First-principles data

Calculations on CdZnSnGeO₆ [R3, No. 146] with MACE-MPA-0 (machine-learned potential) (remark: doubtful: the cell and its end members may not have kept one structure) yield an energy of mixing from CdZnSn2O6 and CdZnGe2O6 in the R3 structure of 7.808 meV/atom.